We ran r²SCAN on CrRh₇ in Fm3̄m, no. 225 and found that its DOS at E_F is 1.01 per eV per atom.
When SrMgSn in Pnma, no. 62 is calculated with r²SCAN, the solar absorptivity of the opaque material is 50 %, the VLT (10 nm film) is 15 %, the hyperbolic spectral bandwidth Δ(ħω) is 0.00 eV and the average interband contribution to Im(ε) in the 800–2500 nm range is 3.9.